Computed values

At the DFT (r2SCAN) level, CsSnIO6 (P312) shows a mean atomic volume of 18 Å3/atom.

According to DFT (r2SCAN), Zr4GaC2Sb (P-6m2) has a shortest Zr–C bond length of 2.32 angstrom, a shortest Zr–Ga bond length of 2.97 angstrom and a shortest Zr–Sb bond length of 3.04 angstrom.

At the r2SCAN+rVV10 shifted to the HSE06 gap level, Rb2VSe5 (C2) shows a n (λ = 589 nm, E at 31° to c) of 3.01, a refractive index for 589 nm light polarised at an angle of 14° to the a-axis of 2.61 and a refractive index along the b axis at 589 nm of 2.94.

At the DFT (r2SCAN) level, YFeNi (Imma) shows a Js of 0.56 T and a spin polarization at the Fermi level of -31 %.

According to DFT (r2SCAN), V2NiPt6 (Fmmm) has a V-projected spin moment magnitude from a calculation with spin-orbit coupling of 1.06 Bohr magnetons, a Ni-projected spin moment magnitude from a calculation with spin-orbit coupling of 0.25 Bohr magnetons and a net spin magnetic moment including spin–orbit interaction of 2.61 μB per formula unit.

At the r2SCAN+rVV10 shifted to the HSE06 gap level, Cs4Pm3TbSe8 (R-3m) shows a refractive index n (λ → ∞) of 2.29, a high-frequency relative permittivity of 5.26, a n(589 nm) of 2.45, a zero-frequency electronic birefringence Δn(0) of 0.086, a double refraction for 589 nm light of 0.124 and a threshold energy for direct absorption of 1 per micrometer of 3.10 eV.

According to r2SCAN+U, NaTl2CrF6 (Fm-3m) has a ΔE_hull of 0.0 meV/atom, a mass per unit volume of 6.66 g/cm^3 and a formation energy per atom including spin-orbit coupling of -2.642 eV atom⁻¹.

At the r2SCAN shifted to the HSE06 gap level, TbDyO2Se (P3m1) shows a refractive index n (λ → ∞) of 2.25, a high-frequency relative permittivity of 5.05, a n(589 nm) of 2.32, a zero-frequency electronic birefringence Δn(0) of 0.035, a double refraction for 589 nm light of 0.036 and a reciprocal dispersive power of 24.

According to DFT (r2SCAN), Y3CuAl4 (Pmmn) has a 400–700 nm absorption cross section per volume of a sphere in water in the small-particle limit of 18 μm²/μm³ and a 700–1350 nm absorption cross section per volume of a sphere in water in the small-particle limit of 5.4 μm²/μm³.

According to DFT (r2SCAN), SrRuGe3 (I4mm) has a mean atomic volume of 20 Å3/atom.

According to r2SCAN+rVV10, Cs2Pa2PuTe6 (C2/m) has a number of 5p electrons per cesium atom in filled states of 6.0, a centre of gravity of the occupied Cs 5p states with respect to the Fermi energy of -9.98 eV, a number of 6d electrons per protactinium atom in filled states of 2.4, a number of 5f electrons per protactinium atom in filled states of 1.8, a centre of gravity of the occupied Pa 5f states with respect to the Fermi energy of -1.11 eV and a number of 6d electrons per plutonium atom in filled states of 1.8.

At the DFT (r2SCAN) level, FeCoRh2 (I-4m2) shows a shortest Co–Rh bond length of 2.60 angstrom and a shortest Fe–Rh bond length of 2.60 angstrom.